Calculated properties

rhombohedral Ta-Cr compound Ta4Cr (space group R-3m); HSE03 (remark: without LO-TO splitting); highest phonon wavenumber at q = 0 (without LO–TO splitting) 254 cm-1
tetragonal CuAgZnGeS4 (space group I-4); HSE06 (remark: without LO-TO splitting); highest phonon wavenumber at q = 0 (without LO–TO splitting) 380 cm-1
rhombohedral ordered In0.5Ga0.5As0.25P0.75 (space group R3m), at a pressure of 0.5 GPa; SOGGA (remark: without LO-TO splitting); highest phonon wavenumber at q = 0 (without LO–TO splitting) 469 cm-1
rhombohedral Pb3Sn2SeTe4 (space group R-3m), biaxially strained by +1.6% in the (11-20) plane; GGA-PBEsol (remark: without LO-TO splitting); highest phonon wavenumber at q = 0 (without LO–TO splitting) 133 cm-1
monoclinic KRbCu2ZrTe4 (space group P2); GGA-PBEsol (remark: without LO-TO splitting); highest phonon wavenumber at q = 0 (without LO–TO splitting) 248 cm-1
γ-Sr2GeSe4, biaxially strained by -2.25% in the (001) plane; r²SCAN (remark: without LO-TO splitting); highest phonon wavenumber at q = 0 (without LO–TO splitting) 288 cm-1
tetragonal tin fluoride SnF4 (space group I41md); GGA-PBEsol (remark: without LO-TO splitting); highest phonon wavenumber at q = 0 (without LO–TO splitting) 636 cm-1
tetragonal Pt-Ir-Cu compound Pt2IrCu3 (space group P4/mmm); GGA-PBEsol (remark: without LO-TO splitting); highest phonon wavenumber at q = 0 (without LO–TO splitting) 246 cm-1